Computed values

## MoW$_2$Si$_6$ (C222), +1.5% biaxial strain in the (001) plane
DFT (PBEsol) results
energy relative to the unstrained structure: 7.722 meV atom⁻¹
⟨σ$_∥$⟩ (tension positive): 6.097 GPa

## B1 scandium nitride, +3% biaxial strain in the (111) plane, other dimensions held
DFT (PBEsol) results
energy relative to the unstrained structure: 31.55 meV atom⁻¹
⟨σ$_∥$⟩ (tension positive): 13.99 GPa

## Cu2HgTiS4 (I-42m)
DFT (PBEsol) results
cell volume per atom: 19.7 A^3/atom

## RhIr3O8 (Cmmm)
vdW-DF results
elastic-constant Debye temperature T$_D$: 465.4 K

## MoTiTe$_4$ (Pmn2$_1$)
PBE+D3(BJ) results
cell volume per atom: 24.4 A^3/atom

## HfPb$_2$O$_4$ (I4/mmm), at 4 GPa
DFT (PBEsol) results
calculated smallest direct gap: 1.797 eV

## Al$_2$GaInSb$_4$ (Cm)
DFT (PBEsol) results
hole effective mass (harmonic mean over directions): 0.096 m_0

## Bi2YAlO6 (P4/mmm)
DFT (PBE) results
cell volume per atom: 13.6 A^3/atom

## Ga$_3$Lu (Pm-3m)
PBE+D3(BJ) results
average DOS within approximately ±0.2 eV of the Fermi level: 0.380 states/eV per atom
average v$_F$: 8.049 10⁵ m/s

## Zn$_3$Mg$_2$O$_5$ (Imm2), -4.5% uniaxial strain along [100], other dimensions held
DFT (PBE) results
remark: doubtful
hole effective mass (harmonic mean over directions): 0.816 m_0

## HfWC2 (P4/mmm)
DFT (PBE) results
average DOS within approximately ±0.2 eV of the Fermi level: 0.360 states/eV per atom
average v$_F$: 7.581 10⁵ m/s
shear modulus (VRH average): 198.9 GPa
aggregate Young's modulus Y (VRH): 487.9 GPa
elastic stiffness c11: 531.2 GPa
elastic stiffness c12: 236.7 GPa

## Na2TaNbO6 (Fm-3m), +2% uniaxial strain along [110], other dimensions held
HSE06@PBE results
calculated band gap E$_g$: 3.72 eV